Computed values

an extra Na atom in amorphous TiO2, charge +1, mean over cells | DD-PBE0 on r2SCAN geometries (remark: not checked against measurements; a learned potential made the glass) | barrier to migrate 10 Å from its lowest site: 2.45 eV
gaseous Zn2C16H28O8, the dimer of Zn(C4H7O2)2 (C4H7O2 has SMILES CC(C)C(=O)[O-]), from the crystal with space group P21, 4 formula units per primitive cell | rev-vdW-DF2 | dipole moment: 0.89 D
sigma-9 (114)[1-10] symmetric tilt grain boundary in bcc Mo containing In, one solute atom per 0.84 nm² | RPBE (remark: only its sign in r2SCAN was checked against measurements) | Rice-Wang change in the work of separation per solute atom (negative if embrittling) (solute left where the cleavage finds it): -1.02 eV
OsSi (space group Pm-3m), averaged over orientations, single crystal with fully diffuse surfaces | r2SCAN + spin-orbit coupling + a Boltzmann size-effect model (remark: not checked against measurements; its bulk resistivity comes from a calculation that missed its lab check) | thin-film resistivity at 295 K (5 nm thick): 25.3 μΩ cm | thin-film resistivity at 295 K (10 nm thick): 17.0 μΩ cm | thin-film resistivity at 295 K (20 nm thick): 12.2 μΩ cm | thin-film resistivity at 295 K (50 nm thick): 8.94 μΩ cm
(0001)-oriented wurtzite AlN between shorted (111)-oriented rhodium electrodes, 8 cation planes thick, fcc Rh strained to fit the film, abrupt single-domain model | LDA on r2SCAN+rVV10 geometries (remark: not checked against measurements) | out-of-plane electric field in the film (negative if it opposes the polarization): -0.4 MV/cm
Ge(100)-(2×1), with one OH and one H on each dimer, and every OH on the same side of the row, band of the bend of OH bonded to Ge (the higher in wavenumber of 2 such; 2 modes per cell) at the reacting site after the step O-H* + SiMe3(NMe2) → O-SiMe3* + HNMe2, 1.3 nm² cell | rev-vdW-DF2 (remark: the product may have lower forms) | harmonic wavenumber (intensity-weighted mean): 1012 cm-1
hydroxylated m-HfO2(-111) with 2.3 terminal and 2.3 bridging OH groups per nm², reaction OH* + EtSH → SEt* + H2O (surface group's replacement), 1.31 nm² cell | r2SCAN+rVV10 | H-O distance at the transition state (a bond that the reaction forms): 1.42 Å | Hf-S distance at the transition state (a bond that the reaction forms): 2.77 Å | S-H distance at the transition state (a bond that the reaction breaks): 1.51 Å | Hf-O distance at the transition state (a bond that the reaction breaks): 2.08 Å | lower bound on the transition state's imaginary frequency: 347 cm-1
aqueous cleavage of the Si-N bond of SiF3-NHSiH3 (a cluster model of silicon nitride) by acetic acid, 3 further explicit waters, etchant at 1 mol/L, associative path | ωB97M-V/SMD//B3LYP-D4 (remark: this method missed its lab check; the change with temperature is unreliable; ωB97M-V's Si-N barriers are far below those from measured etch rates) | Gibbs energy barrier at 80 °C (largest rise from the reactants or any minimum reached first, even off the path): 44.9 kJ/mol | log10 of the Eyring rate per bond in s⁻¹ (80 °C, 1 mol/L of etchant): 6.2